First-principles data

We ran DFT-r2SCAN on ordered Hf$_{0.5}$Zr$_{0.5}$AsS (Imm2, no. 44) and found that its calculated band gap E$_{g}$ is 0.0 eV.